Computed values

According to DD-PBE0 on HSE06 geometries, a vacancy of Al next to a vacancy of O in theta-Al2O3 (C2/m) (charge 0, spin 1/2, on the Al site with 4 O at a mean 1.77 Å and the O site with 3 Al at a mean 1.83 Å, about Cs symmetry, nucleus: Al with 4 O at 1.73 to 1.80 Å, 3.21 Å from the atom with the most spin) (remark: the isotropic part lacks core polarization) has a ²⁷Al isotropic hyperfine coupling constant of -0.39 MHz and a b(²⁷Al) = (A_∥ − A_iso)/2 of 0.60 MHz.
According to DD-PBE0 on HSE06 geometries, a vacancy of N next to interstitial H in wurtzite AlN (P63mc) (charge +1, spin 1/2, about C1 symmetry, nucleus: Al with 3 N at 1.85 to 1.89 Å, with the most spin) (remark: this charge is never the stable one; the isotropic part lacks core polarization) has a ²⁷Al isotropic hyperfine coupling constant of 240 MHz and a b(²⁷Al) = (A_∥ − A_iso)/2 of 22.6 MHz.
According to DD-PBE0 on HSE06 geometries, Al on Zn's site next to a vacancy of Zn in InGaZnO4 (P2/m) (Ga and Zn ordered in rows, charge 0, spin 1/2, about C1 symmetry, nucleus: Al with 5 O at 1.81 to 1.98 Å, part of the defect, 4.08 Å from the atom with the most spin) (remark: this charge is never the stable one; the isotropic part lacks core polarization) has a ²⁷Al isotropic hyperfine coupling constant of -0.16 MHz and a b(²⁷Al) = (A_∥ − A_iso)/2 of 0.25 MHz.